Q: What does PBEsol give for NiIn2S4 [Fd-3m] (remark: not the ground state)?
A: The density is 4.959 g/cm³, the mean distance to the nearest neighbour is 2.329 Å, the lattice constant a is 10.37 Å and the mean distance from the Ni site to its 4 nearest neighbours is 2.217 Å.
When it is measured, the density is 4.71 g/cm³ (spinel, 298 K) and a = 10.464 Å (spinel).

Q: What does AM05 give for HfGeSi2O8 [Imm2] (at 5 GPa)?
A: The hole mass (harmonic mean over directions) is 1.538 m_e.